formula & space group & case & functional & valence band maximum below the vacuum level [eV] \\
\hline
GaSeF & Pnnm & sheet, 1 layer & PBEsol+D3(BJ) & 7.64 \\
(010)-oriented monoclinic Cu₂ZnSnSeTe₃ surface & Cm & 8.5 Å thin film & r²SCAN & 4.80 \\